Calculated properties

When orthorhombic Ba2CrO3 [Immm, orthorhombic] is calculated with DFT-r2SCAN, the formation enthalpy is -2.56 eV/atom. When RbAg3Cd(CN)6 [P312] is calculated with DFT-r2SCAN, the formation enthalpy is 0.21 eV/atom. In experiments on FeO (Fm-3m), the formation enthalpy is -271.9 kJ/mol (298 K). When monoclinic FeO [C2/c, monoclinic] is calculated with r2SCAN+U, the formation enthalpy is -1.35 eV/atom. We ran r2SCAN+rVV10 on rhombohedral Cs4Zr3Br12 [R-3m, rhombohedral] and found that its formation enthalpy is -1.80 eV/atom. We ran DFT-r2SCAN on orthorhombic SrCuAl2 [Cmcm, orthorhombic] and found that its formation enthalpy is -0.33 eV/atom. We ran DFT-r2SCAN on UIrPN [R-3m] and found that its formation enthalpy is -1.21 eV/atom. When LuRh6SbAs3 [P-6m2] is calculated with DFT-r2SCAN, the formation enthalpy is -0.69 eV/atom. Experimentally, HgBr (I4/mmm) has a formation enthalpy of -24.7 kcal/mol, or -0.536 eV/atom (298 K). When tetragonal HgBr [I4/mmm, tetragonal] is calculated with r2SCAN+rVV10, the formation enthalpy is -0.49 eV/atom. We ran DFT-r2SCAN on tetragonal BeB2O4 [I-42d, tetragonal] and found that its formation enthalpy is -2.58 eV/atom. We ran DFT-r2SCAN on tetragonal MgOsSn4 [I4/mcm, tetragonal] and found that its formation enthalpy is -0.07 eV/atom. We ran r2SCAN+rVV10 on monoclinic Zn2Ni3O6 [C2/m, monoclinic] and found that its formation enthalpy is -1.27 eV/atom. We ran DFT-r2SCAN on cubic CsAgS [P213, cubic] and found that its formation enthalpy is -0.79 eV/atom.